{"formula": "tetragonal ordered Ag₃Ga₀.₅Al₀.₅", "sg": "No. 123", "case": "neutral silver antisite on the aluminum site, 32-atom supercell", "xc": "HISS", "electronic density of states near the Fermi level (within about 0.4 eV) [states/eV per atom]": 0.227}
{"formula": "Zr6NO", "sg": "R32", "case": "S substituting for O, 1 in 4", "xc": "LDA", "electronic density of states near the Fermi level (within about 0.4 eV) [states/eV per atom]": 0.744}
{"formula": "triclinic Mg₅Pd₄In₄", "sg": "No. 2", "xc": "optB88-vdW", "electronic density of states near the Fermi level (within about 0.4 eV) [states/eV per atom]": 0.273}
{"formula": "orthorhombic La₂RuFeSi₄", "sg": "No. 38", "case": "neutral iron antisite on the silicon site (site 2 of 4), 32-atom supercell", "xc": "PBEsol", "electronic density of states near the Fermi level (within about 0.4 eV) [states/eV per atom]": 0.645, "spin polarization around the Fermi energy [%]": -6.19, "net spin magnetization integrated over the cell [Bohr magnetons]": 4.263, "maximum spin magnetic moment on a single atom [Bohr magnetons]": 2.011}
{"formula": "cubic WIrO₆", "sg": "No. 225", "case": "molybdenum at the tungsten position, 1 out of 4", "xc": "r2SCAN+rVV10", "remark": "doubtful: the cells may be in different spin or electronic states, so their differences needn't come from the stated change", "electronic density of states near the Fermi level (within about 0.4 eV) [states/eV per atom]": 0.403}
{"formula": "cubic GdNi₇O₁₂", "sg": "No. 204", "case": "tin at the nickel position (6-fold site), 1 out of 14", "xc": "PBEsol", "electronic density of states near the Fermi level (within about 0.4 eV) [states/eV per atom]": 0.655, "spin polarization around the Fermi energy [%]": -17.18, "net spin magnetization integrated over the cell [Bohr magnetons]": 19.54, "maximum spin magnetic moment on a single atom [Bohr magnetons]": 6.889}
{"formula": "monoclinic TaNb₃As₂P₂", "sg": "No. 5", "xc": "r²SCAN", "electronic density of states near the Fermi level (within about 0.4 eV) [states/eV per atom]": 0.224}
{"formula": "Ta5NbN3", "sg": "R3", "case": "Sb substituting for Ta (site 3 of 3), 1 in 20", "xc": "HSE03", "electronic density of states near the Fermi level (within about 0.4 eV) [states/eV per atom]": 0.387}